Simulation summary

Calculations on Cd3HgSSe3 (P3m1) with SCAN0 yield a calculated band gap of 1.88 eV.
With r2SCAN+rVV10, we obtain for Se$_2$Sn$_3$Te (P-3m1) (in the Ge$_3$Se$_2$Te lattice) a calculated band gap of 0.00 eV.
Calculations on Zr3MoCo2Cu2 (P4mm) with PBEsol+SOC yield a calculated band gap of 0.00 eV.
Calculations on As$_2$Br$_2$MoW (P3m1) with HSE06+D3(BJ) yield a calculated band gap of 1.07 eV.
Calculations on BGa$_2$N$_3$ (Imm2) (at 10 gigapascals) with WC yield a calculated band gap of 3.00 eV.
With HSE06+D3(BJ), we obtain for Bi$_2$S$_9$Sb$_2$Sc$_2$ (Cm) a calculated band gap of 1.63 eV.
With HSE06@PBE, we obtain for O$_2$Zr (Pnma) a calculated band gap of 6.23 eV. In experiments on O2Zr (phase not stated), the band gap is 5.8 eV (gate oxide).
With SOGGA, we obtain for As$_2$Ga$_5$N$_2$P (R3m) a calculated band gap of 0.00 eV.
Calculations on AsSbY$_2$ (P3m1) (at 3 gigapascals) with N12-SX yield a calculated band gap of 0.00 eV.
Calculations on Cu5AuAg2In6Sn2 (Fmm2) (-1.2% biaxial strain in the (010) plane) with BEEF-vdW yield a calculated band gap of 0.00 eV.
Calculations on SiGeS4 (I-4) (-3% biaxial strain in the (100) plane, other dimensions held) with HSE06 yield a calculated band gap of 3.62 eV.
With PBEsol, we obtain for Al$_3$CuIrNiY$_3$ (P-6) a calculated band gap of 0.00 eV.